GGA-PBEsol gives (131) twin-boundary diffusion of interstitial F in C54 TiSi2 (with a the shortest axis and c the longest) (remark: not checked against measurements; some host atoms leave their sites in the lowest form) a defect segregation energy, E_seg, from the TiSi2 bulk to the boundary (negative for attraction) of -1.04 eV.

PBEsol ΔSCF on r2SCAN geometries predicts that a Ni-for-Al substitution in rhombohedral LAO (R-3c) (charge +1, atom: Al with 6 O at 1.87 to 1.98 Å, 3.8 Å from the defect) (remark: such values missed their lab check, which had only other elements) has an Al 2p XPS chemical shift relative to the defect-free host of 0.17 eV.

PBEsol on HSE06 geometries predicts that an O vacancy (charge 0; 2.2 Å into the amorphous SiO2 from the interface; nearest its centre are Si at 1.3 Å, Si at 1.4 Å and O at 2.3 Å) in a stack of SiO2 on Si0.75Ge0.25(001) strained to Si (remark: atoms' shifts narrowly missed their lab check; one small model of the interface; the alloy is an ordered stand-in) has a change in initial-state O 1s binding energy caused by the defect at one atom 3.9 Å from its centre of 0.02 eV and a change in initial-state O 1s binding energy caused by the defect at one atom 4.0 Å from its centre of -0.03 eV.

HSE06 hybrid DFT gives a vacancy of Si in ZrSiO4 (I41/amd) (charge 0, spin 1, about C1 symmetry, nucleus: O with 1 Si at 1.64 Å and 2 Zr at 2.17 to 2.24 Å, 2.65 Å from the atom with the most spin) (remark: a lower, rearranged state exists; the state is in doubt) an isotropic hyperfine parameter a for ¹⁷O of -2.62 MHz, a ¹⁷O dipolar hyperfine coupling T (A∥ = a_iso + 2T) of -1.95 MHz, a nuclear quadrupole coupling constant of ¹⁷O of -2.46 MHz, an asymmetry parameter η of 0.73, an integrated spin magnetization in the atom's Voronoi volume of 0.018 electrons and a site-projected net spin of s character (PAW sphere) of 0.001 electrons.